DFT results

Formula	Symmetry	Case	Functional	Remark	max. PE over trajectory frames (perfect lattice taken as zero) [eV]
Si	Fd-3m	Si PKA, E_PKA = 27.1 eV, one run, T = 0 K, 144 atoms, CN = 4 (Si), initial velocity along [-0.04 -0.73 1], 35° off the PKA→bonded neighbor vector, impact parameter b = 0.6 Å to Si 3.8 Å ahead	HSE06 on r²SCAN geometries	not checked against measurements	23.98